DFT results

Q: What does LDA (rigid bands) give for CN|Ge1Si1|CN with 20×10¹² electrons per cm²?
A: The electric-field-induced band gap shift is 23 meV.